Calculated properties

Crystal, Space group, Case, Theory, Remark, Result
MnPt4Ni5, P4/m, -, hybrid DFT (HSE06), doubtful: it includes the strain energy of another functional's geometry, formation energy -0.34 eV per atom
Co5NiPt4, "Cmmm, no. 65", -, DFT (PBEsol), -, Poisson's ratio (Hill average) 0.289; longitudinal speed of sound in a polycrystal 5.220 km/s; transverse speed of sound in a polycrystal 2.845 km/s; elastic Debye temperature 407.5 K
MgZn2S2Se, Imm2, -, HSEsol, -, computed band gap 3.03 eV
InNa4Br5, "I4/m, no. 87", "(110) facet, slab thickness = 13.5 Å", hybrid DFT (HSE06), -, ionization potential 4.89 eV
Ga2AgSc2, "P4/mbm, no. 127", "(100) facet, slab thickness = 13.4 Å", DFT (r2SCAN), -, mean distance to the nearest neighbour 2.693 Å; distance between the film's outermost nuclei 12.41 Å; shortest distance between two atoms 2.541 Å
AlAu5, "P-62m, no. 189", -, EAM (force field), -, shear modulus (Hill average) 26.59 GPa; Young's modulus (Hill average) 75.12 GPa; elastic constant C11 186.5 GPa; elastic constant C12 132.9 GPa; elastic constant C13 111.1 GPa; elastic constant C33 204.5 GPa
LaCoN3, P-1, "(100) surface, 16.2 Å film", LDA+U, doubtful: it includes the strain energy of another functional's geometry, surface energy 0.77 J/m²
TiYGe, "I4/mmm, no. 139", "(100) facet, slab thickness = 6.0 Å", DFT (PBEsol), -, computed band gap 0.00 eV